free-standing (101) slab of polar orthorhombic (Pca21) HfO₂ with 8 cation layers, polar axis c, in-plane lattice relaxed, with areas as cut, bare, faces named by its polarization as cut
functional: one-shot HSE06 on r²SCAN+rVV10 orbitals and geometries
remark: not checked against measurements; the film left that phase as it relaxed, and what it became depends on the search; the k-mesh can miss a band edge
ionization energy at the positive polar face: 7.90 eV
ionization potential (IP) of the negative polar face: 7.90 eV
electron affinity (positive polarization face): 2.04 eV
E_vac − E_CBM at the negative polar face: 2.05 eV
theoretical bandgap energy (counting any surface states): 5.86 eV

a free-standing (010) film of 6 cation layers cut from polar orthorhombic (Pca21) ZrO2, polar axis c, in-plane lattice relaxed, with areas as cut, bare
functional: r²SCAN+rVV10
remark: the same calculation in HSE06 missed its lab check; the k-mesh can miss a band edge
average bulk-referenced IP of the two surfaces: 7.76 eV

a free-standing (010) film of 2 cation layers cut from antipolar orthorhombic (Pbca) Hf0.5Zr0.5O2, indexed on a 10.0 × 5.2 × 5.1 Å cell, Hf and Zr in alternate planes, bare
functional: one-shot HSE06 on r²SCAN+rVV10 orbitals and geometries
remark: not checked against measurements; the film left that phase as it relaxed, and what it became depends on the search; the k-mesh can miss a band edge
ionisation potential referenced to the higher of the two faces' vacuum levels: 9.01 eV
ionisation energy on the lower-vacuum-level side: 8.98 eV
electron affinity of the surface with the higher vacuum level: 3.58 eV
E_vac − E_CBM on the side where the vacuum level is lower: 3.55 eV
theoretical bandgap energy (counting any surface states): 5.43 eV